Task: estimate the r²SCAN result for CLa$_2$Si$_2$W$_2$ (C2/m).
Answer: average Bader volume of La 21.3 Å^3, average Bader volume of W 18.7 Å^3, average Bader volume of Si 21.1 Å^3 and average Bader volume of C 14.4 Å^3

Task: estimate the r²SCAN result for Ga$_3$Nb$_2$Rh (P6$_3$/mmc).
Answer: average Bader volume of Nb 16.0 Å^3, average Bader volume of Rh 18.2 Å^3 and average Bader volume of Ga 13.8 Å^3

Q: What does r2SCAN+rVV10 give for As$_5$Ba$_8$O (I$\bar{4}$)?
A: The average Bader volume of Ba is 29.1 Å^3, the average Bader volume of As is 42.2 Å^3 and the average Bader volume of O is 23.2 Å^3.

Task: estimate the r²SCAN result for Y2Pt4AgAl3 (P-4m2).
Answer: average Bader volume of Y 15.3 Å^3, average Bader volume of Pt 28.2 Å^3, average Bader volume of Ag 19.4 Å^3 and average Bader volume of Al 7.6 Å^3

Q: What does r²SCAN give for PtTa$_3$V$_8$ (R3m)?
A: The average Bader volume of Ta is 17.3 Å^3, the average Bader volume of V is 12.5 Å^3 and the average Bader volume of Pt is 23.2 Å^3.

Task: estimate the r²SCAN result for Cu$_3$Ga$_2$La (Cmmm).
Answer: average Bader volume of La 21.2 Å^3, average Bader volume of Cu 14.6 Å^3 and average Bader volume of Ga 17.3 Å^3

Task: estimate the r2SCAN+rVV10 result for AsCdPSr$_2$ (Cmc2$_1$).
Answer: average Bader volume of Sr 20.4 Å^3, average Bader volume of Cd 22.4 Å^3, average Bader volume of As 37.4 Å^3 and average Bader volume of P 37.6 Å^3

Q: What does r²SCAN give for Ca$_2$LaN$_4$V (Pmn2$_1$)?
A: The average Bader volume of Ca is 13.4 Å^3, the average Bader volume of La is 21.9 Å^3, the average Bader volume of V is 8.3 Å^3 and the average Bader volume of N is 18.9 Å^3.